Computed values

[MACE-MPA-0 (machine-learned potential)] Ag2AuVS4 (space group I-42m): formation energy = -0.32 eV per atom